Computed values

Calculations on the reaction O-[C3H9Si]* + Hf(NMe2)4 → O-Hf(NMe2)3* + [C3H9Si]NMe2 (Hf(NMe2)4 = tetrakis(dimethylamido)hafnium) at a full inhibitor layer of (diethylamino)trimethylsilane (bound by SiMe3(NEt2) + H* → SiC3H9* + C4H11N; 2.5 per nm²) on amorphous HfO2 with 6.7 OH per nm² (1.19 nm² cell, gas at 10 Pa) with transition-state theory on rev-vdW-DF2//r2SCAN+rVV10 (remark: not checked against measurements; an unconfirmed saddle; one patch of a glass that a learned potential made; other bonds change too; with estimated vibrations) yield a lg(r_net / s⁻¹) per site, competing pathways excluded, T = 150 °C of -22.3, a lg(r_net / s⁻¹) per site, competing pathways excluded, T = 250 °C of -19.5 and a lg(r_net / s⁻¹) per site, competing pathways excluded, T = 350 °C of -17.6. With transition-state theory on ωB97M-V//r2SCAN+rVV10, we obtain for the reaction [CHO2]* + HfCl4 → Cl* + [CHO2]HfCl3 at a full inhibitor layer of HCOOH (bound by HCOOH + NH2* → CHO2* + NH3; 4.3 per nm²), less one molecule per cell, on amorphous Si3N4, surface groups: 4.3 NH2/nm² + 4.3 NH/nm² (A = 1.16 nm², P = 10 Pa) (remark: not checked against measurements; an unconfirmed saddle; its edge-sharing tetrahedra may be unusually reactive; one patch of a glass that a learned potential made; the slab has a lower form; with estimated vibrations) a lg(r_net / s⁻¹) per site, competing pathways excluded, T = 150 °C of -5.2, a lg(r_net / s⁻¹) per site, competing pathways excluded, T = 250 °C of -0.6 and a lg(r_net / s⁻¹) per site, competing pathways excluded, T = 350 °C of 2.0. With transition-state theory on ωB97M-V//r2SCAN+rVV10, we obtain for the reaction [C5H7O2]* + Mo(CO)6 → [C5H7O2]Mo(CO)5* + CO at a full inhibitor layer of acetylacetone (enol) (bound by Hacac + OH* → C5H7O2* + H2O; 3.6 per nm²) on amorphous Al2O3 with 7.2 OH per nm² (1.11 nm² cell, gas at 10 Pa) (remark: not checked against measurements; one patch of a glass that a learned potential made; the slab has a lower form; with estimated vibrations) a lg(r_net / s⁻¹) per site, competing pathways excluded, T = 150 °C of -8.9, a lg(r_net / s⁻¹) per site, competing pathways excluded, T = 250 °C of -7.1 and a lg(r_net / s⁻¹) per site, competing pathways excluded, T = 350 °C of -5.9. With transition-state theory on optB88-vdW//r2SCAN+rVV10, we obtain for the reaction HfCpCl3 → Hf(C5H5)Cl2* + Cl* (HfCpCl3 = trichloro(cyclopentadienyl)hafnium) at a full inhibitor layer of bis(dimethylamino)dimethylsilane (bound by SiMe2(NMe2)2 → SiC4H12N* + C2H6N*; 1.3 per nm²), less one molecule per cell, on clean (110) surface of tungsten (A = 1.48 nm², P = 10 Pa) (remark: not checked against measurements; an upper limit; with estimated vibrations) a lg(r_net / s⁻¹) per site, competing pathways excluded, T = 150 °C of 4.1, a lg(r_net / s⁻¹) per site, competing pathways excluded, T = 250 °C of 4.1 and a lg(r_net / s⁻¹) per site, competing pathways excluded, T = 350 °C of 3.8. Calculations on the reaction SiMe3Cl → C3H8ClSi* + H* (by C-H scission; SiMe3Cl = chlorotrimethylsilane) on bare Cu(111) (0.88 nm² cell, gas at 10 Pa) with transition-state theory on rev-vdW-DF2//r2SCAN+rVV10 (remark: this method missed its lab check on sticking probabilities; assumes that the H is carried off) yield a lg(r_net / s⁻¹) per site, competing pathways excluded, T = 150 °C of -10.7, a lg(r_net / s⁻¹) per site, competing pathways excluded, T = 250 °C of -8.5, a lg(r_net / s⁻¹) per site, competing pathways excluded, T = 350 °C of -7.0 and a lg(r_net / s⁻¹) per site, competing pathways excluded, T = 450 °C of -5.9. With transition-state theory on optB88-vdW//r2SCAN+rVV10, we obtain for the reaction [C4H11O3P]* + Ru(tmm)(CO)3 → [C4H11O3P]Ru(tmm)(CO)2* + CO (Ru(tmm)(CO)3 = tricarbonyl(trimethylenemethane)ruthenium) at a full inhibitor layer of butylphosphonic acid (bound by BuPO3H2 → PC4H10O3* + ½ H2; 5.7 per nm²) on bare Ru(0001) (1.57 nm² cell, gas at 10 Pa) (remark: not checked against measurements; from a constrained structure, not a true saddle; the final products' energy is unknown; the reference layer relaxed to a lower form; with estimated vibrations) a lg(r_net / s⁻¹) per site, competing pathways excluded, T = 150 °C of -72.9, a lg(r_net / s⁻¹) per site, competing pathways excluded, T = 250 °C of -59.2 and a lg(r_net / s⁻¹) per site, competing pathways excluded, T = 350 °C of -49.8. Calculations on the reaction [C4H9O3P]H* + Hf(OtBu)4 → [C4H9O3P]Hf(OtBu)3* + tBuOH (Hf(OtBu)4 = tetrakis(tert-butoxo)hafnium) at a full inhibitor layer of butylphosphonic acid (bound by BuPO3H2 + OH* → PC4H10O3* + H2O; 3.4 per nm²) on a-SiO2 slab with 4.1 surface OH per nm² (A = 1.45 nm², P = 10 Pa) with transition-state theory on r2SCAN+rVV10 (remark: not checked against measurements; a chelated product may be lower; crowded by its periodic images; from a constrained structure, not a true saddle; one patch of a glass that a learned potential made; the slab has a lower form; the top may be a constrained point on the way into the layer; with estimated vibrations) yield a lg(r_net / s⁻¹) per site, competing pathways excluded, T = 150 °C of -2.3, a lg(r_net / s⁻¹) per site, competing pathways excluded, T = 250 °C of -3.5 and a lg(r_net / s⁻¹) per site, competing pathways excluded, T = 350 °C of -4.2. With transition-state theory on r2SCAN+rVV10, we obtain for the reaction O-H* + Hf(NMe2)4 → O-Hf(NMe2)3* + HNMe2 (Hf(NMe2)4 = tetrakis(dimethylamido)hafnium) at a full inhibitor layer of butanethiol (bound by BuSH + OH* → C4H9S* + H2O; 5.2 per nm²), less one molecule per cell, on amorphous InGaZnO4 with 6.9 OH per nm² (1.16 nm² cell, gas at 10 Pa) (remark: not checked against measurements; a surface atom is drawn up, over an unknown barrier; an unconfirmed saddle; one patch of a glass that a learned potential made; the slab has a lower form; with estimated vibrations) a lg(r_net / s⁻¹) per site, competing pathways excluded, T = 150 °C of -14.4, a lg(r_net / s⁻¹) per site, competing pathways excluded, T = 250 °C of -12.6 and a lg(r_net / s⁻¹) per site, competing pathways excluded, T = 350 °C of -11.4. Calculations on the reaction Mo(C6H6)2 → C12H11Mo* + H* (by C-H scission) at a full inhibitor layer of acetic acid (bound by AcOH → C2H3O* + O* + ½ H2; 3.9 per nm²) on clean (110) surface of molybdenum (A = 1.54 nm², P = 10 Pa) with transition-state theory on rev-vdW-DF2//r2SCAN+rVV10 (remark: not checked against measurements; a structure isn't fully relaxed; assumes that the H is carried off; the top may be a constrained point on the way into the layer; with estimated vibrations) yield a lg(r_net / s⁻¹) per site, competing pathways excluded, T = 150 °C of -16.6, a lg(r_net / s⁻¹) per site, competing pathways excluded, T = 250 °C of -13.6 and a lg(r_net / s⁻¹) per site, competing pathways excluded, T = 350 °C of -11.5. Calculations on the reaction MoCl5 → MoCl4* + Cl* at a full inhibitor layer of HCOOH (bound by HCOOH → CHO2* + ½ H2; 5.6 per nm²) on TiN(100) (clean surface) (A = 1.78 nm², P = 10 Pa) with transition-state theory on optB88-vdW//r2SCAN+rVV10 (remark: not checked against measurements; a product has no bond to the surface, and might desorb; each molecule is taken to wait as the bound ion; no saddle was found; the adsorbed precursor is ionized, so this holds only at about one per cell; the product can fall back, so it assumes a further step that takes 1 s; the products lie above the transition state; with estimated vibrations) yield a lg(r_net / s⁻¹) per site, competing pathways excluded, T = 250 °C of -19.4, a lg(r_net / s⁻¹) per site, competing pathways excluded, T = 400 °C of -18.4 and a lg(r_net / s⁻¹) per site, competing pathways excluded, T = 550 °C of -17.7.